Formula & Symmetry & System & Theory & Remark & Result & experiment \\
\hline
LiMg2Hg & Fm-3m & - & r2SCAN+D3(BJ) & - & D(E) averaged from about 0.2 eV below to about 0.2 eV above E$_{F}$ 0.238 states/eV per atom; average Fermi velocity 11.67 10⁵ m/s; Voigt–Reuss–Hill shear modulus 34.79 GPa; Young's modulus (Voigt–Reuss–Hill average) 85.09 GPa; C11 72.95 GPa; C12 40.35 GPa & - \\
MnVAs2 & P-3m1 & - & r2SCAN & - & D(E) averaged from about 0.2 eV below to about 0.2 eV above E$_{F}$ 0.550 states/eV per atom; average Fermi velocity 3.543 10⁵ m/s; near-E$_{F}$ spin polarization 27.83 %; largest local magnetic moment (spin contribution) 3.404 Bohr magnetons & - \\
Cu$_{2}$IrAg & C2/m & - & TPSS & - & D(E) averaged from about 0.2 eV below to about 0.2 eV above E$_{F}$ 0.658 states/eV per atom; average Fermi velocity 4.019 10⁵ m/s & - \\
CsCl-type NiTi & - & - & r2SCAN & - & D(E) averaged from about 0.2 eV below to about 0.2 eV above E$_{F}$ 1.262 states/eV per atom; average Fermi velocity 3.612 10⁵ m/s & - \\
CuInO2 & P4mm & - & AM05 & doubtful & D(E) averaged from about 0.2 eV below to about 0.2 eV above E$_{F}$ 0.266 states/eV per atom; average Fermi velocity 6.070 10⁵ m/s & - \\
SiPd & I-4m2 & - & PBE & - & D(E) averaged from about 0.2 eV below to about 0.2 eV above E$_{F}$ 0.558 states/eV per atom & - \\
PtPdTe$_{2}$Se$_{2}$ & Pm & +2.4% [010] uniaxial strain, lateral dimensions fixed & PBE & - & D(E) averaged from about 0.2 eV below to about 0.2 eV above E$_{F}$ 0.407 states/eV per atom & - \\
Sr$_{2}$MnFeO$_{6}$ & P4/mmm & shear strain of +1.5% between the [110] and [001] directions & PBE & - & D(E) averaged from about 0.2 eV below to about 0.2 eV above E$_{F}$ 0.150 states/eV per atom; near-E$_{F}$ spin polarization 18.29 %; largest local magnetic moment (spin contribution) 3.421 Bohr magnetons & - \\
TlBi & Pm-3m & at 1 gigapascals & revPBE+D3(BJ) & - & D(E) averaged from about 0.2 eV below to about 0.2 eV above E$_{F}$ 0.543 states/eV per atom; average Fermi velocity 11.71 10⁵ m/s & - \\
NbWS$_{4}$ & Cm & biaxial ε$_{∥}$ = +2.4%, (100) plane & PBE+D3(BJ) & - & D(E) averaged from about 0.2 eV below to about 0.2 eV above E$_{F}$ 0.431 states/eV per atom; strain energy per atom 15.69 meV atom⁻¹; direction-averaged in-plane stress σ$_{ip}$ (positive for tension) 5.908 GPa & - \\
CrSi$_{2}$ & Fm-3m & - & PBEsol & - & D(E) averaged from about 0.2 eV below to about 0.2 eV above E$_{F}$ 0.731 states/eV per atom; average Fermi velocity 4.484 10⁵ m/s; near-E$_{F}$ spin polarization -9.07 %; largest local magnetic moment (spin contribution) 2.299 Bohr magnetons & - \\
GeSi4C5 & R3m & - & r2SCAN+rVV10 & - & D(E) averaged from about 0.2 eV below to about 0.2 eV above E$_{F}$ 0.156 states/eV per atom & - \\
NiW & P4/mmm & shear strain of +2.4% between the [100] and [001] directions & rSCAN & - & D(E) averaged from about 0.2 eV below to about 0.2 eV above E$_{F}$ 0.849 states/eV per atom; strain energy per atom 3.746 meV atom⁻¹; shear stress component 3.829 GPa & - \\
HfW$_{2}$CN$_{2}$ & P3m1 & - & optB88-vdW & - & D(E) averaged from about 0.2 eV below to about 0.2 eV above E$_{F}$ 0.439 states/eV per atom & - \\
KSb$_{2}$ & Fd-3m & - & PBEsol & doubtful & D(E) averaged from about 0.2 eV below to about 0.2 eV above E$_{F}$ 0.844 states/eV per atom & - \\
Th$_{3}$Pb$_{2}$ & P4/mbm & - & LDA & - & D(E) averaged from about 0.2 eV below to about 0.2 eV above E$_{F}$ 1.012 states/eV per atom & - \\
La2NiTiO6 & P4/mmm & at 6 GPa & PBEsol & - & D(E) averaged from about 0.2 eV below to about 0.2 eV above E$_{F}$ 0.195 states/eV per atom; near-E$_{F}$ spin polarization 4.51 % & - \\
Fe$_{2}$Co$_{3}$Cu$_{3}$ & P4mm & biaxial ε$_{∥}$ = +2.4%, (001) plane & PBE & - & D(E) averaged from about 0.2 eV below to about 0.2 eV above E$_{F}$ 0.795 states/eV per atom; near-E$_{F}$ spin polarization -59.98 %; largest local magnetic moment (spin contribution) 2.736 Bohr magnetons; strain energy per atom 4.578 meV atom⁻¹; direction-averaged in-plane stress σ$_{ip}$ (positive for tension) 2.577 GPa & - \\
Fe$_{2}$CoPt & Cmcm & - & PBEsol & - & D(E) averaged from about 0.2 eV below to about 0.2 eV above E$_{F}$ 0.804 states/eV per atom; near-E$_{F}$ spin polarization -53.02 %; largest local magnetic moment (spin contribution) 2.673 Bohr magnetons & - \\
Cu4Cl3Br & P4/mmm & - & PW91 & doubtful & D(E) averaged from about 0.2 eV below to about 0.2 eV above E$_{F}$ 0.021 states/eV per atom & - \\
Ti$_{2}$WAl$_{5}$ & Pmm2 & biaxial ε$_{∥}$ = -2%, (001) plane & PBE & - & D(E) averaged from about 0.2 eV below to about 0.2 eV above E$_{F}$ 0.589 states/eV per atom & - \\
CuCd & Pm-3m & on the lattice of CuZn & AM05 & - & D(E) averaged from about 0.2 eV below to about 0.2 eV above E$_{F}$ 0.218 states/eV per atom; average Fermi velocity 14.87 10⁵ m/s & - \\
Ni & Fm-3m & - & SCAN & - & D(E) averaged from about 0.2 eV below to about 0.2 eV above E$_{F}$ 1.194 states/eV per atom; average Fermi velocity 3.612 10⁵ m/s; near-E$_{F}$ spin polarization -76.24 %; largest local magnetic moment (spin contribution) 0.734 Bohr magnetons & ordered moment 0.6 μB (fcc, for Ni, 0 K, neutron diffraction) \\
TiZrTaSe$_{6}$ & - & 2D sheet & LDA & doubtful & D(E) averaged from about 0.2 eV below to about 0.2 eV above E$_{F}$ 0.475 states/eV per atom & - \\